Within DFT-r2SCAN, copper containing dissolved lanthanum is found to have a SFE slope dγ_SF/dc of -7.97 mJ/m² per at.%, a stacking fault energy (SFE) of the pure host of 51.1 mJ/m² and a lattice volume expansion per solute atom of 22.4 Å^3.
Within DFT-r2SCAN, copper containing dissolved calcium is found to have a SFE slope dγ_SF/dc of -4.32 mJ/m² per at.%, a stacking fault energy (SFE) of the pure host of 51.1 mJ/m² and a lattice volume expansion per solute atom of 14.2 Å^3.